Calculated properties

According to HSE06, Pb8Fe3F24 [P-1, #2] has a calculated minimum direct energy gap of 3.32 eV and a calculated Eg^SOC of 1.57 eV. According to r2SCAN, LaFe2Si2 [I4/mmm] has an unscreened Drude plasma energy of 2.79 eV, a lowest plasmon energy of 15.27 eV, a solar absorptance of an opaque sample of 50 %, a visible light transmittance of a 10 nm film of 28 % and an average interband ε₂ between 800 and 2500 nm of 28.